When Mn substituting for Si at the (101) twin boundary in MnP-type NiSi (one solute atom per 1.01 nm²) is calculated with r2SCAN (remark: not checked against measurements; the fracture surfaces are metastable), the change in Griffith work of interfacial separation per solute atom (Rice-Wang, negative if embrittling), solute at the energetically preferred site on either fracture surface is 0.04 eV, the segregation-induced change in ideal work of fracture per unit area, solute at its most stable site on either fracture surface is 0.01 J m⁻² and the surface segregation energy from a substitutional site in bulk NiSi, solute at its most stable site on either fracture surface (negative if bound) is -0.33 eV. We ran r2SCAN on Re at the Σ5 (001) twist GB in fcc Rh (areal solute density 1/0.72 nm⁻²) (remark: only its sign was checked against measurements) and found that its change in Griffith work of interfacial separation per solute atom (Rice-Wang, negative if embrittling), solute at the energetically preferred site on either fracture surface is -0.18 eV and its segregation-induced change in ideal work of fracture per unit area, solute at its most stable site on either fracture surface is -0.04 J m⁻². We ran PBEsol on Mg at the bcc Mo Σ19 (116)[1$\bar{1}$0] symmetric tilt boundary (areal solute density 1/0.61 nm⁻²) (remark: only its sign in r2SCAN was checked against measurements) and found that its solute-induced change in the work of separation per solute atom in the Rice-Wang model, solute staying where cleavage leaves it (negative = embrittling) is -0.67 eV. We ran PBEsol on Co on the Si site at the coincidence interface between tetragonal MoSi$_{2}$(110) and Ti-terminated TiN(111) (1 solute per 0.71 nm², 4:9 surface unit cell match, twist angle 0.1°, TiN strain 0.9% and 0.6%) (remark: the same calculation in r2SCAN missed its lab check; an idealized interface, with no sites tried inside the TiN; the conductor would break within itself first) and found that its effect of solute on work of separation, per solute atom, Rice-Wang (positive = cohesion-enhancing, negative = embrittling), TiN-side fracture surface carrying the solute is 1.04 eV.